r²SCAN predicts that In4GaAlAs6 (space group Cm) has a unit-cell edge length a of 18.41 angstrom, a cell parameter along the b axis of 4.212 angstrom, a unit-cell edge length c of 8.423 angstrom, a mass density of 5.254 g/cm³, an average nearest-neighbor distance of 2.558 angstrom and a conventional-cell β of 103.2 degrees.
LDA predicts that ScZnAlO4 (space group R3m) (biaxial ε∥ = +0.75%, (0001) plane) has a unit-cell edge length a of 3.213 angstrom, a unit-cell edge length c of 24.87 angstrom, a mass density of 4.511 g/cm³, an average nearest-neighbor distance of 1.910 angstrom, a shortest Zn–neighbor distance in the first coordination shell of 1.926 angstrom and a longest Zn–X distance (X = first-shell neighbor) of 1.965 angstrom.
PBE gives Ga2SiO5 (space group Pnnm) (biaxial ε∥ = +0.5%, (010) plane) a unit-cell edge length a of 8.144 angstrom, a cell parameter along the b axis of 8.203 angstrom, a unit-cell edge length c of 5.851 angstrom, a mass density of 4.206 g/cm³, an average nearest-neighbor distance of 1.748 angstrom and a shortest O–neighbor distance in the first coordination shell of 1.648 angstrom.
r²SCAN predicts that CsLiCoF4 (space group P4/mmm) (pressure: 4.5 GPa) has a unit-cell edge length a of 3.953 angstrom, a unit-cell edge length c of 6.541 angstrom, a mass density of 4.463 g/cm³, an average nearest-neighbor distance of 2.115 angstrom, a shortest Cs–neighbor distance in the first coordination shell of 3.103 angstrom and a longest Cs–X distance (X = first-shell neighbor) of 3.270 angstrom.
PBEsol gives TiNbCN (space group P3m1) a unit-cell edge length a of 2.962 angstrom, a unit-cell edge length c of 5.527 angstrom, a mass density of 6.595 g/cm³ and an average nearest-neighbor distance of 2.188 angstrom.
PBE+U gives Rb2KMn2O4 (space group Cmcm) a unit-cell edge length a of 6.371 angstrom, a cell parameter along the b axis of 10.34 angstrom and a unit-cell edge length c of 11.00 angstrom.
r²SCAN gives Ta5NbC6 (space group C2/m) a unit-cell edge length a of 10.48 angstrom, a cell parameter along the b axis of 3.165 angstrom, a unit-cell edge length c of 8.921 angstrom, a mass density of 13.26 g/cm³, an average nearest-neighbor distance of 2.223 angstrom and a conventional-cell β of 115.1 degrees.
PBE predicts that CaCdIn10 (space group P6/mmm) has a unit-cell edge length a of 6.116 angstrom, a unit-cell edge length c of 11.13 angstrom, a mass density of 5.990 g/cm³ and an average nearest-neighbor distance of 3.216 angstrom.
PBE predicts that SnO2 (space group P6222) has a unit-cell edge length a of 6.030 angstrom, a unit-cell edge length c of 6.637 angstrom, a mass density of 3.592 g/cm³, an average nearest-neighbor distance of 1.949 angstrom and a smallest separation between any tin atom and another atom of 1.949 angstrom. Experiment gives SnO2 (cassiterite, P42/mnm) a density of 6.9 g/cm³ (specific gravity).
PBE+D3(BJ) gives PdTa2S2Se4 (space group C2/m) (biaxial ε∥ = +2%, (010) plane) a unit-cell edge length a of 12.30 angstrom, a cell parameter along the b axis of 3.299 angstrom, a unit-cell edge length c of 10.60 angstrom, a mass density of 7.361 g/cm³, an average nearest-neighbor distance of 2.478 angstrom and a shortest Ta–neighbor distance in the first coordination shell of 2.479 angstrom.
PBEsol gives RuRhCo2Al4 (space group Pmm2) (ε_[001] = +1%, uniaxial) a unit-cell edge length a of 2.919 angstrom, a cell parameter along the b axis of 4.089 angstrom, a unit-cell edge length c of 16.52 angstrom, a mass density of 7.238 g/cm³, an average nearest-neighbor distance of 2.482 angstrom and a shortest Co–neighbor distance in the first coordination shell of 2.432 angstrom.
PBE+D3(BJ) gives alpha-SnO (space group P4/nmm) (+1% biaxial strain in the (001) plane) a unit-cell edge length a of 3.876 angstrom, a unit-cell edge length c of 4.714 angstrom, a mass density of 6.317 g/cm³, an average nearest-neighbor distance of 2.253 angstrom, a shortest O–neighbor distance in the first coordination shell of 2.253 angstrom and a longest O–X distance (X = first-shell neighbor) of 2.253 angstrom. When unstrained SnO (tetragonal, P4/nmm) is measured, the density is 6.446 g/cm³. When unstrained SnO (tetragonal, PbO type, P4/nmm) is measured, a = 3.799, c = 4.841 Å (X-ray powder diffraction).